Computed values

Within scalar-relativistic r²SCAN, the Co–Co pair (neutral atoms, isolated) (head-on approach along the lowest potential curve found, at the stated c.m. energy) (remark: not checked against measurements; r2SCAN's free Co atom has a configuration that isn't the lowest in CCSD(T)) is found to have an apsis of the collision at 1 eV of 1.569 angstrom, an apsis of the collision at 3 eV of 1.483 angstrom, an apsis of the collision at 10 eV of 1.325 angstrom, an apsis of the collision at 30 eV of 1.136 angstrom, an apsis of the collision at 100 eV of 0.914 angstrom and an apsis of the collision at 300 eV of 0.712 angstrom.

an isolated pair of neutral He and W atoms (lowest electronic state found, head-on collision, by centre-of-mass energy) was studied in scalar-relativistic MP2 (remark: not checked against measurements; lacks spin-orbit coupling, which matters here), where its apsis of the collision at 1 eV equals 1.817 angstrom, its apsis of the collision at 3 eV equals 1.460 angstrom, its apsis of the collision at 10 eV equals 1.161 angstrom, its apsis of the collision at 30 eV equals 0.918 angstrom and its apsis of the collision at 100 eV equals 0.664 angstrom.

an isolated pair of neutral Cs and Os atoms (lowest electronic state found, head-on collision, by centre-of-mass energy) was studied in scalar-relativistic Hartree-Fock (remark: not checked against measurements), where its apsis of the collision at 300 eV equals 1.029 angstrom, its apsis of the collision at 1000 eV equals 0.768 angstrom and its apsis of the collision at 3000 eV equals 0.565 angstrom.

an isolated pair of neutral S and Bi atoms (lowest electronic state found, head-on collision, by centre-of-mass energy) was studied in scalar-relativistic ωB97M-V (remark: not checked against measurements), where its apsis of the collision at 300 eV equals 0.863 angstrom, its apsis of the collision at 1000 eV equals 0.619 angstrom and its apsis of the collision at 3000 eV equals 0.4302 angstrom.

an isolated pair of neutral O and Cs atoms (lowest electronic state found, head-on collision, by centre-of-mass energy) was studied in scalar-relativistic LDA (remark: not checked against measurements), where its apsis of the collision at 1000 eV equals 0.4754 angstrom and its apsis of the collision at 3000 eV equals 0.3102 angstrom.

Within scalar-relativistic LDA, the Ru–Hg pair (neutral atoms, isolated) (head-on approach along the lowest potential curve found, at the stated c.m. energy) (remark: not checked against measurements) is found to have an apsis of the collision at 1 eV of 2.080 angstrom, an apsis of the collision at 3 eV of 1.954 angstrom, an apsis of the collision at 10 eV of 1.747 angstrom, an apsis of the collision at 30 eV of 1.508 angstrom, an apsis of the collision at 100 eV of 1.228 angstrom and an apsis of the collision at 300 eV of 0.980 angstrom.

Within scalar-relativistic PBE0, the He–Cu pair (neutral atoms, isolated) (head-on approach along the lowest potential curve found, at the stated c.m. energy) (remark: not checked against measurements) is found to have an apsis of the collision at 1 eV of 1.500 angstrom, an apsis of the collision at 3 eV of 1.217 angstrom, an apsis of the collision at 10 eV of 0.973 angstrom, an apsis of the collision at 30 eV of 0.762 angstrom, an apsis of the collision at 100 eV of 0.535 angstrom and an apsis of the collision at 300 eV of 0.3639 angstrom.

the Sr–Zr pair (neutral atoms, isolated) (head-on approach along the lowest potential curve found, at the stated c.m. energy) was studied in scalar-relativistic CCSD(T) (remark: not checked against measurements; less sure, as one determinant describes the pair poorly), where its apsis of the collision at 1 eV equals 2.473 angstrom.

the In–Os pair (neutral atoms, isolated) (head-on approach along the lowest potential curve found, at the stated c.m. energy) was studied in scalar-relativistic r²SCAN (remark: not checked against measurements), where its apsis of the collision at 300 eV equals 0.988 angstrom, its apsis of the collision at 1000 eV equals 0.744 angstrom and its apsis of the collision at 3000 eV equals 0.548 angstrom.

the V–Cu pair (neutral atoms, isolated) (head-on approach along the lowest potential curve found, at the stated c.m. energy) was studied in scalar-relativistic ωB97M-V (remark: not checked against measurements), where its apsis of the collision at 1000 eV equals 0.518 angstrom and its apsis of the collision at 3000 eV equals 0.3594 angstrom.

Within scalar-relativistic Hartree-Fock, the Lu–Os pair (neutral atoms, isolated) (head-on approach along the lowest potential curve found, at the stated c.m. energy) (remark: not checked against measurements) is found to have an apsis of the collision at 300 eV of 0.975 angstrom, an apsis of the collision at 1000 eV of 0.754 angstrom and an apsis of the collision at 3000 eV of 0.575 angstrom.

Within scalar-relativistic MP2, an isolated pair of neutral Si and Ca atoms (lowest electronic state found, head-on collision, by centre-of-mass energy) (remark: not checked against measurements) is found to have an apsis of the collision at 1000 eV of 0.4327 angstrom and an apsis of the collision at 3000 eV of 0.2731 angstrom.

an isolated pair of neutral Li and As atoms (lowest electronic state found, head-on collision, by centre-of-mass energy) was studied in scalar-relativistic MP2 (remark: not checked against measurements), where its apsis of the collision at 1 eV equals 1.713 angstrom, its apsis of the collision at 3 eV equals 1.538 angstrom, its apsis of the collision at 10 eV equals 1.213 angstrom, its apsis of the collision at 30 eV equals 0.916 angstrom, its apsis of the collision at 100 eV equals 0.659 angstrom and its apsis of the collision at 300 eV equals 0.4581 angstrom.

an isolated pair of neutral Co and Y atoms (lowest electronic state found, head-on collision, by centre-of-mass energy) was studied in scalar-relativistic r²SCAN (remark: not checked against measurements; r2SCAN's free Co atom has a configuration that isn't the lowest in CCSD(T)), where its apsis of the collision at 1 eV equals 1.564 angstrom, its apsis of the collision at 3 eV equals 1.505 angstrom, its apsis of the collision at 10 eV equals 1.380 angstrom, its apsis of the collision at 30 eV equals 1.214 angstrom and its apsis of the collision at 100 eV equals 0.995 angstrom.

the Na–Nb pair (neutral atoms, isolated) (head-on approach along the lowest potential curve found, at the stated c.m. energy) was studied in scalar-relativistic CCSD(T) (remark: not checked against measurements), where its apsis of the collision at 30 eV equals 1.260 angstrom, its apsis of the collision at 100 eV equals 0.948 angstrom, its apsis of the collision at 300 eV equals 0.697 angstrom, its apsis of the collision at 1000 eV equals 0.4867 angstrom and its apsis of the collision at 3000 eV equals 0.3178 angstrom.

the He–Xe pair (neutral atoms, isolated) (head-on approach along the lowest potential curve found, at the stated c.m. energy) was studied in scalar-relativistic ωB97M-V (remark: the same calculation in r2SCAN missed its lab check on noble gases' repulsion below 80 eV), where its apsis of the collision at 1000 eV equals 0.2927 angstrom and its apsis of the collision at 3000 eV equals 0.1684 angstrom.

the H–B pair (neutral atoms, isolated) (head-on approach along the lowest potential curve found, at the stated c.m. energy) was studied in scalar-relativistic CCSD(T) (remark: not checked against measurements), where its apsis of the collision at 1000 eV equals 0.0550 angstrom.

Within scalar-relativistic ωB97M-V, the K–W pair (neutral atoms, isolated) (head-on approach along the lowest potential curve found, at the stated c.m. energy) (remark: not checked against measurements) is found to have an apsis of the collision at 300 eV of 0.842 angstrom, an apsis of the collision at 1000 eV of 0.606 angstrom and an apsis of the collision at 3000 eV of 0.4298 angstrom.

Within scalar-relativistic LDA, the F–In pair (neutral atoms, isolated) (head-on approach along the lowest potential curve found, at the stated c.m. energy) (remark: not checked against measurements) is found to have an apsis of the collision at 1000 eV of 0.4789 angstrom and an apsis of the collision at 3000 eV of 0.3122 angstrom.

the C–Nb pair (neutral atoms, isolated) (head-on approach along the lowest potential curve found, at the stated c.m. energy) was studied in scalar-relativistic CCSD(T) (remark: not checked against measurements), where its apsis of the collision at 1 eV equals 1.301 angstrom, its apsis of the collision at 3 eV equals 1.260 angstrom, its apsis of the collision at 10 eV equals 1.161 angstrom, its apsis of the collision at 30 eV equals 1.015 angstrom, its apsis of the collision at 100 eV equals 0.810 angstrom and its apsis of the collision at 300 eV equals 0.606 angstrom.

an isolated pair of neutral Fe and In atoms (lowest electronic state found, head-on collision, by centre-of-mass energy) was studied in scalar-relativistic r²SCAN (remark: not checked against measurements), where its apsis of the collision at 1 eV equals 1.954 angstrom, its apsis of the collision at 3 eV equals 1.831 angstrom, its apsis of the collision at 10 eV equals 1.613 angstrom, its apsis of the collision at 30 eV equals 1.376 angstrom, its apsis of the collision at 100 eV equals 1.096 angstrom and its apsis of the collision at 300 eV equals 0.842 angstrom.

an isolated pair of neutral Be and Cs atoms (lowest electronic state found, head-on collision, by centre-of-mass energy) was studied in scalar-relativistic LDA (remark: not checked against measurements), where its apsis of the collision at 1 eV equals 2.312 angstrom, its apsis of the collision at 3 eV equals 1.936 angstrom, its apsis of the collision at 10 eV equals 1.502 angstrom, its apsis of the collision at 30 eV equals 1.192 angstrom, its apsis of the collision at 100 eV equals 0.856 angstrom and its apsis of the collision at 300 eV equals 0.604 angstrom.

the H–Pb pair (neutral atoms, isolated) (head-on approach along the lowest potential curve found, at the stated c.m. energy) was studied in scalar-relativistic MP2 (remark: not checked against measurements; lacks spin-orbit coupling, which matters here), where its apsis of the collision at 1 eV equals 1.285 angstrom, its apsis of the collision at 3 eV equals 1.195 angstrom, its apsis of the collision at 10 eV equals 1.019 angstrom, its apsis of the collision at 30 eV equals 0.803 angstrom and its apsis of the collision at 100 eV equals 0.567 angstrom.

Within scalar-relativistic LDA, an isolated pair of neutral Be and Te atoms (lowest electronic state found, head-on collision, by centre-of-mass energy) (remark: not checked against measurements) is found to have an apsis of the collision at 1000 eV of 0.3739 angstrom and an apsis of the collision at 3000 eV of 0.2331 angstrom.